First-principles data

FeVO3(OH) (P21/c)
functional: r2SCAN+U
calculated VBM–CBM gap: 1.50 eV

triclinic NbSiS2Br6 (No. 2)
functional: r2SCAN+rVV10
calculated VBM–CBM gap: 1.86 eV

trigonal BeCaPH (No. 156)
functional: r2SCAN+rVV10
calculated VBM–CBM gap: 1.42 eV

orthorhombic Pb3O4 (No. 55)
functional: HSE06 hybrid DFT
calculated VBM–CBM gap: 1.80 eV
measured: Pb3O4 (red lead, P42/mbc): band gap 2.14 eV